Simulation summary

Formula & Space group & Case & Theory & Remark & Result \\
\hline
Hf$_{2}$N$_{2}$S & P$\bar{3}$m1, no. 164 & Nb replacing Hf, in the growth that favours it most & r²SCAN with HSE06 band edges & - & formation energy with Fermi level at valence band top (charge +1) -0.75 eV; formation energy with Fermi level at valence band top (charge 0) 1.00 eV \\
Cd$_{3}$MgO$_{4}$ & P$\bar{4}$3m, no. 215 & Cd on the Mg site, in the growth that favours it most & r²SCAN with HSE06 band edges & - & formation energy with Fermi level at valence band top (charge 0) -0.08 eV \\
anti-CdCl2-type Cs$_{2}$O & R$\bar{3}$m, no. 166 & Cu in an interstitial position, in the growth that favours it most & r²SCAN+rVV10 with HSE06 band edges & - & formation energy with Fermi level at valence band top (charge +3) -1.17 eV; formation energy with Fermi level at valence band top (charge +2) -1.15 eV \\
O$_{4}$PdTi & I4$_{1}$md, no. 109 & Nb replacing Ti, in equilibrium with the phases into which the crystal would decompose & r²SCAN with HSE06 band edges & further charges may be stable & formation energy with Fermi level at valence band top (charge +1) -1.30 eV \\